Calculated properties

GeSiN2O (space group Pmm2), S substituting for N (next to 1 Ge and 2 Si), 1 in 16; LDA (remark: doubtful); computed largest E_g near the Fermi energy 1.494 eV
Mg4ZrTiO8 (space group #2); MACE-MPA-0 (machine-learned potential); formation energy per atom -2.99 eV per atom